Simulation summary

* 21R-SiC (R3m, rhombohedral), +6.75% shear deformation between [1-100] and [11-20]: r2SCAN mean nearest-neighbor separation 1.862 angstrom, distance from silicon to the closest atom in its first coordination shell 1.861 angstrom, maximum distance from Si to its first-shell neighbors 1.913 angstrom
* In<sub>4</sub>Al<sub>3</sub>As<sub>4</sub>Sb<sub>3</sub> (R3m, rhombohedral), lattice parameters set to In<sub>4</sub>Al<sub>3</sub>P<sub>4</sub>Sb<sub>3</sub> values: r2SCAN mean nearest-neighbor separation 2.542 angstrom, average nearest-neighbor distance at the 4-coordinate As site 2.566 angstrom